| formula | space group | functional | remark | result |
|---|---|---|---|---|
| Gd2 Ni2 O5 | Ima2 | r2SCAN+U | - | magnetic moment per atom 0.00 Bohr magnetons per atom |
| Sc3Co2Ga9 | Immm | r2SCAN, for the best-conducting or the mean polarisation | above a zero of ε1 at 0.50 eV that is too damped to count | energy of the first plasmon for the polarisation of highest conductivity or averaged over polarisations 15.13 eV |